Crystal; Symmetry; Method; Result
HgNaO₄P; No. 63; r²SCAN; "magnitude of the Hg quadrupole coupling constant 417 MHz; highest NQR transition frequency for Hg 215 MHz"
Al₄AuCuSr₂; No. 38; r²SCAN; "magnitude of the Au quadrupole coupling constant 174 MHz; highest NQR transition frequency for Au 101 MHz"
AuBaGa; No. 194; r²SCAN; "magnitude of the Au quadrupole coupling constant 433 MHz; highest NQR transition frequency for Au 217 MHz; Vzz(Ga) 5.27 ×10²¹ V/m²; magnitude of the Ga quadrupole coupling constant 21.8 MHz; highest NQR transition frequency for Ga 10.9 MHz"
Y2CoIrB2N2; P-4m2; r²SCAN; "magnitude of the B quadrupole coupling constant 0.815 MHz; highest NQR transition frequency for B 0.428 MHz; asymmetry parameter of the electric field gradient at N 0.36"
C₃Cl₃CsO₃Os; No. 14; r²SCAN; "magnitude of the Os quadrupole coupling constant 139 MHz; highest NQR transition frequency for Os 70.0 MHz"
Au₂CaIn₄; No. 65; r²SCAN; "magnitude of the Au quadrupole coupling constant 295 MHz; highest NQR transition frequency for Au 149 MHz"
Mo2IrPt; Pmmm; r²SCAN; "magnitude of the Ir quadrupole coupling constant 155 MHz; highest NQR transition frequency for Ir 81.5 MHz; Vzz(Pt) 7.19 ×10²¹ V/m²; asymmetry parameter of the electric field gradient at Pt 0.97"
Au₂Mg₅Pd; No. 55; r²SCAN; "magnitude of the Au quadrupole coupling constant 106 MHz; highest NQR transition frequency for Au 55.0 MHz"
F₆IrMg; No. 149; r²SCAN; "magnitude of the Ir quadrupole coupling constant 909 MHz; highest NQR transition frequency for Ir 455 MHz"
HfIrAu; I4mm; r²SCAN; "magnitude of the Ir quadrupole coupling constant 714 MHz; highest NQR transition frequency for Ir 357 MHz; Vzz(Au) -22.8 ×10²¹ V/m²; asymmetry parameter of the electric field gradient at Au 0.00; magnitude of the Au quadrupole coupling constant 302 MHz; highest NQR transition frequency for Au 151 MHz"
CsRbAu2Hg2; P-3m1; r²SCAN; "magnitude of the Hg quadrupole coupling constant 308 MHz; highest NQR transition frequency for Hg 154 MHz"
TlAgHgF6; P42nm; r²SCAN; "magnitude of the Hg quadrupole coupling constant 105 MHz; highest NQR transition frequency for Hg 52.8 MHz"
AuPd₂Sr₃; No. 65; r²SCAN; "magnitude of the Au quadrupole coupling constant 18.3 MHz; highest NQR transition frequency for Au 9.94 MHz"
IrMg₂Zn₆; No. 136; r²SCAN; "magnitude of the Ir quadrupole coupling constant 66.5 MHz; highest NQR transition frequency for Ir 35.6 MHz"
IrMgRhTa; No. 119; r²SCAN; "magnitude of the Ir quadrupole coupling constant 91.6 MHz; highest NQR transition frequency for Ir 45.8 MHz"
Au₂LaSn₂; No. 139; r²SCAN; "magnitude of the Au quadrupole coupling constant 235 MHz; highest NQR transition frequency for Au 117 MHz"
SrHgGeS4; Ama2; r2SCAN+rVV10; "magnitude of the Hg quadrupole coupling constant 260 MHz; highest NQR transition frequency for Hg 132 MHz"
AuCa₂Sr₃; No. 71; r²SCAN; "magnitude of the Au quadrupole coupling constant 68.2 MHz; highest NQR transition frequency for Au 35.3 MHz"
AuKS₃Zr; No. 11; r²SCAN; "magnitude of the Au quadrupole coupling constant 317 MHz; highest NQR transition frequency for Au 159 MHz"
IrO₆PuSr; No. 163; r2SCAN+U; "magnitude of the Ir quadrupole coupling constant 434 MHz; highest NQR transition frequency for Ir 228 MHz"
Ge₄IrLa₂Ni₃; No. 115; r²SCAN; "magnitude of the Ir quadrupole coupling constant 144 MHz; highest NQR transition frequency for Ir 71.8 MHz"
F₈HgLi₂Rb₃; No. 164; r²SCAN; "magnitude of the Hg quadrupole coupling constant 45.0 MHz; highest NQR transition frequency for Hg 22.5 MHz"
AuCu₂Y₅; No. 140; r²SCAN; "magnitude of the Au quadrupole coupling constant 61.8 MHz; highest NQR transition frequency for Au 30.9 MHz"
Rb2HgAcF8; P-1; r²SCAN; "magnitude of the Hg quadrupole coupling constant 137 MHz; highest NQR transition frequency for Hg 79.1 MHz"
AsOsZr; No. 189; r²SCAN; "magnitude of the Os quadrupole coupling constant 29.8 MHz; highest NQR transition frequency for Os 16.5 MHz"
Au₄BaBi₄; No. 137; r2SCAN+rVV10; "magnitude of the Au quadrupole coupling constant 155 MHz; highest NQR transition frequency for Au 78.2 MHz"
As₂IrRuSr; No. 119; r²SCAN; "magnitude of the Ru quadrupole coupling constant 12.8 MHz; highest NQR transition frequency for Ru 3.84 MHz; Vzz(Ir) 12.9 ×10²¹ V/m²; asymmetry parameter of the electric field gradient at Ir 0.00; magnitude of the Ir quadrupole coupling constant 255 MHz; highest NQR transition frequency for Ir 128 MHz"
CaHfIrO₆; No. 163; r²SCAN; "magnitude of the Hf quadrupole coupling constant 1133 MHz; highest NQR transition frequency for Hf 243 MHz; Vzz(Ir) 0.61 ×10²¹ V/m²; asymmetry parameter of the electric field gradient at Ir 0.31; magnitude of the Ir quadrupole coupling constant 12.1 MHz; highest NQR transition frequency for Ir 6.15 MHz"
Ru₃TiV₂; No. 123; r²SCAN; "magnitude of the V quadrupole coupling constant 1.39 MHz; highest NQR transition frequency for V 0.298 MHz"
RaFeAsO; P4/nmm; r²SCAN; "magnitude of the As quadrupole coupling constant 31.1 MHz; highest NQR transition frequency for As 15.6 MHz; Vzz(O) -0.51 ×10²¹ V/m²; asymmetry parameter of the electric field gradient at O 0.00; magnitude of the O quadrupole coupling constant 0.314 MHz; highest NQR transition frequency for O 0.094 MHz"
HgI₃K₃; No. 148; r2SCAN+rVV10; "magnitude of the Hg quadrupole coupling constant 19.7 MHz; highest NQR transition frequency for Hg 9.83 MHz"
F₆IrNa; No. 12; r²SCAN; "magnitude of the Ir quadrupole coupling constant 916 MHz; highest NQR transition frequency for Ir 458 MHz"